DFT results

WC predicts that MoMnB2 [I41md] has a density of states within about 0.2 eV of the Fermi level of 0.472 states/eV per atom, a spin polarisation near the Fermi level of 0.84 % and a largest spin moment on one atom of 1.838 μB.